Computed values

formula, system, functional, remark, change in E_ads with respect to the pristine surface (positive = less strongly bound) [eV]
atomic N adsorbed on Ru(0001) precovered with 1.3 PhEt per nm², "1.59 nm² cell, PhEt: ethylbenzene", RPBE//rev-vdW-DF2, the same calculation in rev-vdW-DF2 missed its lab check on clean surfaces; the clean surface's cell may differ in width, -0.01
Mo(N(CH3)2)4 adsorbed on Mo(110) precovered with 9.1 O per nm², A = 1.75 nm², r2SCAN+rVV10//rev-vdW-DF2, the same calculation in rev-vdW-DF2 missed its lab check on clean surfaces; an adsorbed state may be short-lived, 0.57
HCO adsorbed on Rh(111) precovered with 6.0 CO per nm², 1.01 nm² cell, r2SCAN+rVV10//rev-vdW-DF2, the same calculation in rev-vdW-DF2 missed its lab check on clean surfaces; an adsorbed state may be short-lived; the slab's lower magnetic state isn't used, -0.01
SiCl₃(ads) on Si-terminated t-MoSi₂(112) (O precoverage = 12.1 nm⁻²), A = 1.24 nm², r2SCAN+rVV10//rev-vdW-DF2, the same calculation in rev-vdW-DF2 missed its lab check on clean surfaces; the surface itself rearranges; the layer rearranges into a lower form than its reference; an adsorbed state may be short-lived; may include a further rebuilding of the surface, 0.68